formula	symmetry	case	functional	remark	result
In2CuAu3Sn3	P3m1	-	vdW-DF3-opt2	doubtful	density of states within about 0.2 eV of the Fermi level 0.307 states/eV per atom
A15 V3Au	Pm-3n	+0.5% uniaxial strain along [001]	HSE	-	density of states within about 0.2 eV of the Fermi level 0.592 states/eV per atom
CuSnBi	R-3m	-	r2SCAN+D3(BJ)	-	density of states within about 0.2 eV of the Fermi level 0.383 states/eV per atom
Sr2Ti2O5	Pmmm	in the Ba2Ti2O5 lattice	GGA-PBEsol	-	density of states within about 0.2 eV of the Fermi level 0.372 states/eV per atom; largest spin moment on one atom 0.223 μB
W4Mo3	R-3m	+1.2% biaxial strain in the (0001) plane	HSE	-	density of states within about 0.2 eV of the Fermi level 0.374 states/eV per atom; energy relative to the unstrained cell 7.853 meV/atom; mean in-plane stress, positive in tension 6.410 GPa
Ba2RuCdO6	Fm-3m	-	BEEF-vdW	-	density of states within about 0.2 eV of the Fermi level 0.557 states/eV per atom; spin polarisation near the Fermi level 99.87 %; largest spin moment on one atom 1.301 μB
BeFe2Si	P4/mmm	-	r2SCAN+rVV10	-	density of states within about 0.2 eV of the Fermi level 0.733 states/eV per atom; mean Fermi velocity 3.570 10⁵ m/s; spin polarisation near the Fermi level -72.24 %; largest spin moment on one atom 0.736 μB
Ag7Ge	Fm-3m	+0.5% biaxial strain in the (001) plane	HSE	-	density of states within about 0.2 eV of the Fermi level 0.305 states/eV per atom
Nb2ZrSe4Te2	P-3m1	-	DFT-LDA	-	density of states within about 0.2 eV of the Fermi level 0.562 states/eV per atom
InAu2Sb	P4/mmm	+0.5% uniaxial strain along [100]	MN15-L	-	density of states within about 0.2 eV of the Fermi level 0.411 states/eV per atom; mean Fermi velocity 10.47 10⁵ m/s
Nb3Si2	P4/mbm	-	vdW-DF3-opt1	doubtful: the average over energy may be far from the value at the Fermi level itself, and can even change the other way	density of states within about 0.2 eV of the Fermi level 0.697 states/eV per atom
SrIn3	Pm-3m	-	WC	doubtful	density of states within about 0.2 eV of the Fermi level 0.519 states/eV per atom; mean Fermi velocity 8.048 10⁵ m/s
TaNb2CN2	P-3m1	-	LDA (VWN)	-	density of states within about 0.2 eV of the Fermi level 0.437 states/eV per atom
ordered Sn2SiTe0.5Se0.5	P-6m2	-	HSE12	-	density of states within about 0.2 eV of the Fermi level 0.318 states/eV per atom
HfSb	P63/mmc	-	rVV10	-	density of states within about 0.2 eV of the Fermi level 0.420 states/eV per atom
Mg2LaAu2Ga2	R-3m	on the lattice of Mg2HfAu2Ga2	LAK	-	density of states within about 0.2 eV of the Fermi level 0.508 states/eV per atom
IrNi4	I4/mmm	-	DFT-LDA	-	density of states within about 0.2 eV of the Fermi level 1.732 states/eV per atom; spin polarisation near the Fermi level -30.93 %; largest spin moment on one atom 0.513 μB; orbital moment of the most magnetic element 0.028 μB
NiPd3InSn	P3m1	-	OFR2	-	density of states within about 0.2 eV of the Fermi level 0.471 states/eV per atom
Y2WMoSi2C	Cm	+2% uniaxial deformation along [001]	r²SCAN	-	density of states within about 0.2 eV of the Fermi level 0.242 states/eV per atom; energy relative to the unstrained cell 3.596 meV/atom; uniaxial stress, positive in tension 3.297 GPa
Pd3Al5	Pmmm	-	r²SCAN	-	density of states within about 0.2 eV of the Fermi level 0.238 states/eV per atom
Au5AgSb	P4/mmm	biaxially strained by -4.5% in the (100) plane	PBEsol+SOC	-	density of states within about 0.2 eV of the Fermi level 0.376 states/eV per atom
Co2NiCu2Al5	Cm	-	optB86b-vdW	-	density of states within about 0.2 eV of the Fermi level 0.539 states/eV per atom
LaCoZn3	Pm-3m	-	WC	-	density of states within about 0.2 eV of the Fermi level 0.777 states/eV per atom; spin polarisation near the Fermi level 3.11 %; largest spin moment on one atom 0.172 μB
Hf2MnFeIr2Al2	P-4m2	-	DFT-LDA	-	density of states within about 0.2 eV of the Fermi level 0.691 states/eV per atom; spin polarisation near the Fermi level -74.01 %; largest spin moment on one atom 0.812 μB
SrCd5Bi4	P-3m1	-0.5% uniaxial deformation along [11-20]	GGA-PBEsol	-	density of states within about 0.2 eV of the Fermi level 0.271 states/eV per atom; energy relative to the unstrained cell 0.066 meV/atom; uniaxial stress, positive in tension -0.109 GPa
ScPtCoCu	Pmmm	-	PBEsol+SOC	-	density of states within about 0.2 eV of the Fermi level 0.908 states/eV per atom; largest spin moment on one atom 0.708 μB; largest orbital moment on one atom, in size 0.042 μB
InGa2BSb4	R3m	pressure: 2 GPa	r²SCAN	-	density of states within about 0.2 eV of the Fermi level 0.059 states/eV per atom
CaPtN	P42/mmc	on the lattice of BaPtN	r2SCAN-L	-	density of states within about 0.2 eV of the Fermi level 0.336 states/eV per atom
Ti2CrZn	P4/mmm	-	WC	-	density of states within about 0.2 eV of the Fermi level 0.990 states/eV per atom; mean Fermi velocity 2.749 10⁵ m/s
RuNi3Al4	P4/mmm	-	r²SCAN	-	density of states within about 0.2 eV of the Fermi level 0.441 states/eV per atom; shear modulus (Hill average) 89.64 GPa; Young's modulus (Hill average) 232.0 GPa; elastic constant C11 335.1 GPa; elastic constant C12 67.10 GPa; elastic constant C13 157.6 GPa
Y3RuTl3Ge2	P-62m	-	HSE	-	density of states within about 0.2 eV of the Fermi level 0.216 states/eV per atom
MoCu5	P-62m	-	HISS	-	density of states within about 0.2 eV of the Fermi level 0.391 states/eV per atom